OH-terminated α-cristobalite SiO2(101) with 4.9 OH nm⁻² as single silanols, reaction O-SiHMe2* + H → O-SiMe2* + H2 (hydrogen abstraction by a radical; following O-H* + SiH2Me2 → O-SiHMe2* + H2; the grafted Si is bonded to one O of the surface), 1.63 nm² cell
functional: HSE06-D3(BJ)//r2SCAN+rVV10
calculated pre-reaction bandgap of the thin slab with surface states included: 7.05 eV
vacuum-aligned highest occupied eigenvalue of the initial slab: -8.27 eV
energy of the slab's lowest unoccupied state relative to the vacuum level before reaction: -1.22 eV
calculated post-reaction bandgap of the thin slab with surface states included and any volatile product desorbed: 3.01 eV
highest occupied orbital energy E_HOMO of the reacted slab (vacuum level at zero, any gaseous product desorbed): -5.34 eV
energy of the slab's lowest unoccupied state relative to the vacuum level after reaction and removal of any gas-phase product: -2.33 eV